Computed values

A surface O atom (bonded to Si, and to Hf of the adsorbate; 0.4 Å below the adsorbate-free surface's top heavy atom) beside the adsorbed product of the step O-Hf(C5H5)(NMe2)2* + NH3 → O-Hf(C5H5)(NH2)(NMe2)* + HNMe2 (earlier: HfCp(NMe2)3 binds at O-H and loses NMe2 as HNMe2) on (101) face of alpha-cristobalite SiO2 carrying 4.9 hydroxyls per square nanometre as single silanols (surface concentration Γ = 0.61 nm⁻²) was studied in r2SCAN+rVV10 (remark: the product may have lower forms), where its interatomic distance between bonded O and Si atoms equals 1.60 angstrom and its distance from surface O to the bonded Hf atom of the adsorbate equals 1.95 angstrom.